N on O's site next to a vacancy of O in hexagonal La2O3 in P-3m1 (charge 0, spin 1/2, on the O site with 6 La at a mean 2.73 Å and the O site with 4 La at a mean 2.39 Å, about Cs symmetry, nucleus: La with 6 O at 2.30 to 2.74 Å, 5.66 Å from the atom with the most spin) was studied in r2SCAN on HSE06 geometries (remark: the isotropic part lacks core polarization), where its ¹³⁹La isotropic hyperfine coupling constant equals 121 MHz and its axial component T of the ¹³⁹La A-tensor (A∥ = a_iso + 2T) equals 19.4 MHz.